Task: estimate the GGA-PBEsol result for a neutral zinc-site vacancy (site 2 of 2) in Rb2Zn3O4 (space group C2/c, #15) (pure-element reservoirs, 36-atom supercell).
Answer: formation energy 4.80 eV

Task: estimate the r²SCAN result for AlBSb2 (space group I-42d, #122).
Answer: mean electron effective mass 0.20 electron masses

Q: What does HSE06 give for RbUAuTe3 (space group Cmcm, #63)?
A: The largest spin moment on one atom is 2.053 μB.

Q: What does AM05 give for lead on the silicon site in HfCu2Si2 (space group I4/mmm, #139) (site fraction 1/10)?
A: The density of states within about 0.4 eV of the Fermi level is 0.292 states/eV per atom.